DFT results

crystal & space group & case & method & calculated VBM–CBM gap [eV] \\
\hline
(100)-oriented MgIn$_2$Ga$_2$ surface & P4/mbm, no. 127 & 7.2 Å thick film & DFT-HSE06 & 0.0 \\